DFT results

r2SCAN run on YNiZn (P-62m), (10-10) surface, no spin finished: surface energy γ = 1.38 J m-2
r2SCAN run on Nb5GaSn2 (I4/mcm), (101) surface finished: surface energy γ = 1.88 J m-2
r2SCAN+rVV10 run on PbGeSe₂ (001) (Pmc2₁) (remark: may be polar) finished: surface energy γ = 0.42 J m-2
r2SCAN run on Ti₂ScN₂ (105) (Immm) finished: surface energy γ = 1.85 J m-2
r2SCAN run on Cu2GeSe2S (Imm2), (100) surface finished: surface energy γ = 0.37 J m-2
r2SCAN run on AlAg₆Li₂ (301) (P4₂/mnm) finished: surface energy γ = 0.92 J m-2
r2SCAN run on CrHg₇Cs₈H₈F₄₈ (010) (Cm) finished: surface energy γ = 0.16 J m-2
r2SCAN+rVV10 run on SnHgCu₂Te₂S₂ (111) (C2) finished: surface energy γ = 0.47 J m-2